Computed values

I-transfer step from adsorbed CH2CH2I to the Ni(111) surface, CH2CH2I* → C2H4* + I* by rev-vdW-DF2 (remark: the saddle is mainly another motion than the bond's breaking) => d(C–I) at the transition state for the bond being cleaved 2.21 angstrom, ν_imag of the transition state (magnitude, slab frozen) 16 1/cm, net adsorbate charge at the transition state from Bader analysis -0.29 e, ZPE difference between transition state and initial state -0.03 eV